When gaseous AsO2F (name: fluorodioxoarsenic) is calculated with binary-encounter-Bethe (BEB) theory on G0W0 levels//ωB97X-D3(BJ) (remark: not checked against measurements), the electron-impact ionization rate coefficient (Maxwellian electrons, kT = 2 eV) is 4.2e-17 m³/s, the electron-impact ionization rate coefficient (Maxwellian electrons, kT = 3 eV) is 5.5e-16 m³/s, the electron-impact ionization rate coefficient (Maxwellian electrons, kT = 5 eV) is 5.1e-15 m³/s and the electron-impact ionization rate coefficient (Maxwellian electrons, kT = 10 eV) is 3.5e-14 m³/s.
When gaseous InMe(NHMe) (name: methyl(methylamido)indium) is calculated with binary-encounter-Bethe (BEB) theory on G0W0 levels//ωB97X-D3(BJ) (remark: not checked against measurements), the electron-impact ionization rate coefficient (Maxwellian electrons, kT = 2 eV) is 8.7e-16 m³/s, the electron-impact ionization rate coefficient (Maxwellian electrons, kT = 3 eV) is 4.9e-15 m³/s, the electron-impact ionization rate coefficient (Maxwellian electrons, kT = 5 eV) is 2.5e-14 m³/s and the electron-impact ionization rate coefficient (Maxwellian electrons, kT = 10 eV) is 1.1e-13 m³/s.
When gaseous IrH3 (name: iridium trihydride) is calculated with binary-encounter-Bethe (BEB) theory on G0W0 levels//ωB97X-D3(BJ) (remark: not checked against measurements), the electron-impact ionization rate coefficient (Maxwellian electrons, kT = 2 eV) is 5.3e-16 m³/s, the electron-impact ionization rate coefficient (Maxwellian electrons, kT = 3 eV) is 3.5e-15 m³/s, the electron-impact ionization rate coefficient (Maxwellian electrons, kT = 5 eV) is 1.9e-14 m³/s and the electron-impact ionization rate coefficient (Maxwellian electrons, kT = 10 eV) is 8e-14 m³/s.
We ran binary-encounter-Bethe (BEB) theory on G0W0 levels//ωB97X-D3(BJ) on gaseous CoCl2(PMe3) (name: dichloro(trimethylphosphine)cobalt) (remark: not checked against measurements) and found that its electron-impact ionization rate coefficient (Maxwellian electrons, kT = 2 eV) is 5.4e-16 m³/s, its electron-impact ionization rate coefficient (Maxwellian electrons, kT = 3 eV) is 4.5e-15 m³/s, its electron-impact ionization rate coefficient (Maxwellian electrons, kT = 5 eV) is 3e-14 m³/s and its electron-impact ionization rate coefficient (Maxwellian electrons, kT = 10 eV) is 1.5e-13 m³/s.
When gaseous Si(OH) (name: hydroxosilicon) is calculated with binary-encounter-Bethe (BEB) theory on G0W0 levels//ωB97X-D3(BJ) (remark: not checked against measurements), the electron-impact ionization rate coefficient (Maxwellian electrons, kT = 2 eV) is 6.8e-16 m³/s, the electron-impact ionization rate coefficient (Maxwellian electrons, kT = 3 eV) is 3.3e-15 m³/s, the electron-impact ionization rate coefficient (Maxwellian electrons, kT = 5 eV) is 1.4e-14 m³/s and the electron-impact ionization rate coefficient (Maxwellian electrons, kT = 10 eV) is 5.3e-14 m³/s.
We ran binary-encounter-Bethe (BEB) theory on G0W0 levels//ωB97X-D3(BJ) on gaseous La(OMe)2 (name: dimethoxolanthanum) (remark: not checked against measurements) and found that its electron-impact ionization rate coefficient (Maxwellian electrons, kT = 2 eV) is 4.1e-15 m³/s, its electron-impact ionization rate coefficient (Maxwellian electrons, kT = 3 eV) is 1.4e-14 m³/s, its electron-impact ionization rate coefficient (Maxwellian electrons, kT = 5 eV) is 4.7e-14 m³/s and its electron-impact ionization rate coefficient (Maxwellian electrons, kT = 10 eV) is 1.6e-13 m³/s.
When gaseous RhH3 (name: rhodium trihydride) is calculated with binary-encounter-Bethe (BEB) theory on G0W0 levels//ωB97X-D3(BJ) (remark: not checked against measurements), the electron-impact ionization rate coefficient (Maxwellian electrons, kT = 2 eV) is 4e-16 m³/s, the electron-impact ionization rate coefficient (Maxwellian electrons, kT = 3 eV) is 2.8e-15 m³/s, the electron-impact ionization rate coefficient (Maxwellian electrons, kT = 5 eV) is 1.6e-14 m³/s and the electron-impact ionization rate coefficient (Maxwellian electrons, kT = 10 eV) is 7e-14 m³/s.
When gaseous SiFI3 (name: fluorotriiodosilane) is calculated with binary-encounter-Bethe (BEB) theory on G0W0 levels//ωB97X-D3(BJ) (remark: not checked against measurements), the electron-impact ionization rate coefficient (Maxwellian electrons, kT = 2 eV) is 8.4e-16 m³/s, the electron-impact ionization rate coefficient (Maxwellian electrons, kT = 3 eV) is 6.4e-15 m³/s, the electron-impact ionization rate coefficient (Maxwellian electrons, kT = 5 eV) is 3.7e-14 m³/s and the electron-impact ionization rate coefficient (Maxwellian electrons, kT = 10 eV) is 1.7e-13 m³/s.